Computed values

Compound & Case & Functional & Remark & Initial-state Ga 1s core-level shift (CLS) from the mean Ga binding energy in the defect-free film [eV] & Initial-state gallium 1s core-electron binding energy minus that of the same atom without the defect [eV] \\
\hline
amorphous GaZnO_x (Ga/Zn = 5/1) & Ga atom (bonded to 4 O; 3.83 Å from the defect) at interstitial H (charge +1; as a hydroxyl; nearest metals Ga at 2.3 Å, Ga at 2.4 Å, Ga at 2.6 Å, Zn at 2.6 Å and Ga at 3.1 Å) & DFT-r2SCAN & not checked against measurements; a learned potential made the glass; without the cell's charged background, about 0.2 eV higher per unit of positive charge; with the core hole its sign may differ & 0.14 & 0.04 \\